Computed values

Compound; Symmetry; Case; Functional; Remark; Result
tetragonal Hf2PtNiGe2; P-4m2; +2% biaxial strain in (001), no Poisson relaxation; GW (G₀W₀@PBE); -; theoretical bandgap energy 0.75 eV
γ-pentaniobium trisilicide; -; at p = 8 GPa; PW91; -; DOS within ~0.4 eV of EF 0.682 states/eV per atom
Tl12NFBr8; P4/m; +3% shear strain between [001] and [100]; PW91; -; theoretical bandgap energy 1.04 eV
Ta3SiC4; P-43m; -; PET-OMat-S (machine-learned potential); without LO-TO splitting; ω_max(Γ) 692 cm^-1
orthorhombic CaNdMn2O6; Pmn2_1; -; PBE+U; -; heat of formation -2.76 eV/atom
Nb2ZrN3; P2/m; -; PBEsol; -; average volume per atom 10.9 Å³/atom
tetragonal MgZn4O5; I-4m2; (110) in-plane biaxial strain of +3%; rigid-ion Morse (force field); -; average volume per atom 11.8 Å³/atom
InAl3O6; R3; -; PBEsol; -; bulk modulus 214 GPa